Simulation summary

Calculations on tetragonal Cs3Cd2Cl7 (space group I4/mmm, #139) with SevenNet-0 (machine-learned potential) yield a volume of 33.2 Å³ per atom.